r2SCAN predicts that Y$_2$ScGaO (space group No. 123) has a calculated E$_g$ of 0.00 eV. r2SCAN+rVV10 predicts that CsCuPuTe3 (space group Cmcm) has a calculated E$_g$ of 0.15 eV. r2SCAN+rVV10 gives Na$_2$LiSb (space group No. 194) a calculated E$_g$ of 1.28 eV. GW (G₀W₀@r2SCAN) gives YSc$_3$O$_6$ (space group No. 11) a calculated E$_g$ of 4.91 eV. GW (G₀W₀@r2SCAN) predicts that Sr(PF$_6$)F (space group No. 2) has a calculated E$_g$ of 11.96 eV. HSE06 gives Y4Sn2C (space group I4/mmm) a calculated E$_g$ of 0.00 eV. HSE06 gives Mn3OF5 (space group Cmmm) a calculated E$_g$ of 0.00 eV. HSE06 gives MnNbTe$_2$ (space group No. 64) a calculated E$_g$ of 0.00 eV. HSE06 predicts that zinc indate (space group No. 62) has a calculated E$_g$ of 2.29 eV. r2SCAN gives Y$_3$Co$_6$Ga$_2$ (space group No. 229) a calculated E$_g$ of 0.00 eV. HSE06 predicts that CaAl2O4 (space group P21/c) has a calculated E$_g$ of 6.26 eV. HSE06 gives AgMnIn2Te4 (space group Fmm2) a calculated E$_g$ of 0.00 eV. r2SCAN+U predicts that K3MnO3 (space group P21/c) has a calculated E$_g$ of 2.15 eV. HSE06 gives KCuCrF6 (space group P21/c) a calculated E$_g$ of 4.11 eV. HSE06 predicts that TiCoNiGa (space group No. 216) has a calculated E$_g$ of 0.00 eV. HSE06 gives Pb$_2$ZnNiO$_6$ (space group No. 146) a calculated E$_g$ of 0.85 eV.